Q: What does DFT-PBE give for a neutral Na vacancy in NaLaOSe [R3m] (28-atom cell) (remark: doubtful: the moment doesn't fit the electron count, so bands are partly filled on this k-mesh)?
A: The net spin moment of the cell is 0.556 μB and the largest spin moment on one atom is 0.076 μB.

Task: estimate the DFT-PBEsol result for a neutral F monovacancy in inverse perovskite barium lithium fluoride (supercell of 40 atoms).
Answer: net spin moment of the cell 1 μB and largest spin moment on one atom 0.031 μB

Q: What does DFT-PBEsol give for a neutral H monovacancy in rock-salt rubidium hydride [#225] (supercell of 32 atoms)?
A: The net spin moment of the cell is 1 μB and the largest spin moment on one atom is 0.014 μB.

Task: estimate the PBEsol+D3(BJ) result for a neutral Sb monovacancy in Sr2GaSbO6 [#87] (supercell of 40 atoms).
Answer: net spin moment of the cell 5 μB and largest spin moment on one atom 0.613 μB

Q: What does DFT (LDA) give for W substituting for Ta in AlTaO4 [Pbcn] (1 in 8)?
A: The net spin moment of the cell is 1 μB and the largest spin moment on one atom is 0.648 μB.

Task: estimate the revPBE result for a neutral Na monovacancy (site 2 of 4) in Na4SiGeO6 [#8] (supercell of 24 atoms).
Answer: net spin moment of the cell 0.999 μB and largest spin moment on one atom 0.208 μB

Q: What does DFT-PBE give for Br-site Te in ordered Cs0.25K0.75Br [#229] (1 in every 16 substituted)?
A: The net spin moment of the cell is 1 μB and the largest spin moment on one atom is 0.335 μB.

Q: What does DFT-PBE give for Ga-site Sn in CuGaI4 [#82] (1 in every 5 substituted)?
A: The net spin moment of the cell is 1 μB and the largest spin moment on one atom is 0.103 μB.

Q: What does r2SCAN+rVV10 give for a neutral Mn monovacancy in rutile-type manganous fluoride (supercell of 24 atoms) (remark: doubtful: the moment doesn't fit the electron count, so bands are partly filled on this k-mesh)?
A: The net spin moment of the cell is 3.351 μB and the largest spin moment on one atom is 4.228 μB.

Q: What does DFT (LDA) give for a neutral O monovacancy (5-fold site) in post-perovskite calcium iridate (supercell of 30 atoms) (remark: doubtful)?
A: The net spin moment of the cell is 0.001 μB and the largest spin moment on one atom is 0.001 μB.

Task: estimate the hybrid DFT (HSE06) result for S-site Sb in Cd4SSeTe2 [#6] (1 in every 4 substituted) (remark: doubtful).
Answer: net spin moment of the cell 1 μB

Q: What does DFT-PBEsol give for Ge-site Bi in GeHfO4 [#186] (1 in every 6 substituted)?
A: The net spin moment of the cell is 1 μB and the largest spin moment on one atom is 0.156 μB.

Q: What does DFT-PBE give for La substituting for Ba in BaSrHfTiO6 [F-43m] (1 in 4) (remark: doubtful)?
A: The net spin moment of the cell is 0.169 μB and the largest spin moment on one atom is 0.025 μB.

Task: estimate the DFT-PBE result for In-site Sn (next to 1 As and 3 P) in In2AlPAs2 [#156] (1 in every 8 substituted) (remark: doubtful).
Answer: net spin moment of the cell 0.271 μB and largest spin moment on one atom 0.039 μB

Q: What does DFT-PBEsol give for Bi substituting for Zr in HfZr2Se6 [P-3m1] (1 in 8) (remark: doubtful)?
A: The net spin moment of the cell is 0.000 μB and the largest spin moment on one atom is 0.000 μB.

Task: estimate the DFT-PBEsol result for Al-site Cd (site 5 of 6) in Al6P2AsSb3 [#25] (1 in every 24 substituted) (remark: doubtful).
Answer: net spin moment of the cell 0.091 μB and largest spin moment on one atom 0.007 μB